{"formula": "triclinic CrPO₄", "sg": "P-1, triclinic", "xc": "r2SCAN+U shifted to the HSE06 gap", "index of refraction at 12° to the b-axis for a wavelength of 589 nm": 1.74, "refractive index at 589 nm approximately along c*": 1.77, "principal refractive index at 589 nm (8° from a)": 1.86}
{"formula": "trigonal K₃Y(BO₃)₂", "sg": "P-3m1, trigonal", "xc": "r2SCAN shifted to the HSE06 gap", "refractive index for 589 nm light polarised normal to the c axis": 1.64, "n_c(589 nm)": 1.60}
{"formula": "Ag3MnF7", "sg": "Cm", "xc": "r2SCAN+U shifted to the HSE06 gap", "b-axis refractive index at 589 nm": 0.35, "index of refraction at 589 nm approximately perpendicular to the bc-plane": 1.54, "refractive index at 589 nm at 5° to the c axis": 1.94}
{"formula": "Li2FeWO6", "sg": "P1", "xc": "r2SCAN+U shifted to the HSE06 gap", "index of refraction at 56° to the b-axis for a wavelength of 589 nm": 2.58, "refractive index at 589 nm at 27° to the c axis": 3.35, "principal refractive index at 589 nm (34° from a)": 3.87}
{"formula": "triclinic C₁₂H₁₄O₁₆Zn₃", "sg": "P-1, triclinic", "xc": "r2SCAN+rVV10 shifted to the HSE06 gap", "principal refractive index at 589 nm (39° from a)": 1.55, "refractive index at 589 nm at 41° to the c axis": 1.64, "index of refraction at 40° to the b-axis for a wavelength of 589 nm": 1.71}
{"formula": "monoclinic K₂MoF₅", "sg": "C2/c, monoclinic", "xc": "r2SCAN+U shifted to the HSE06 gap", "n_c(589 nm)": 1.48, "b-axis refractive index at 589 nm": 1.50, "RI (589 nm, ⊥ bc plane)": 1.50}
{"formula": "C5H6N4OS", "sg": "C2/c", "xc": "r2SCAN+rVV10 shifted to the HSE06 gap", "b-axis refractive index at 589 nm": 1.77, "refractive index at 589 nm at 50° to the c axis": 1.88, "principal refractive index at 589 nm (38° from a)": 2.32}
{"formula": "brannerite-type CuV₂O₆", "sg": "C2/m, monoclinic", "xc": "r2SCAN shifted to the HSE06 gap", "b-axis refractive index at 589 nm": 2.30, "refractive index at 589 nm approximately along c*": 2.36, "principal refractive index at 589 nm (4° from a)": 2.56}
{"formula": "monoclinic Rb₃PrNd₂S₆", "sg": "C2/m, monoclinic", "xc": "r2SCAN+rVV10 shifted to the HSE06 gap", "n(589 nm, E ⊥ ab)": 2.18, "RI at 589 nm (along a)": 2.31, "b-axis refractive index at 589 nm": 2.31}
{"formula": "orthorhombic K₂MgCl₃F", "sg": "Immm, orthorhombic", "xc": "r2SCAN shifted to the HSE06 gap", "RI at 589 nm (along a)": 1.57, "b-axis refractive index at 589 nm": 1.62, "n_c(589 nm)": 1.61}
{"formula": "NiHfF6", "sg": "R-3", "xc": "r2SCAN+U shifted to the HSE06 gap", "refractive index for 589 nm light polarised normal to the c axis": 1.50, "n_c(589 nm)": 1.51}
{"formula": "RbCeF4", "sg": "Pnma", "xc": "r2SCAN+U shifted to the HSE06 gap", "RI at 589 nm (along a)": 1.51, "b-axis refractive index at 589 nm": 1.52, "n_c(589 nm)": 1.51}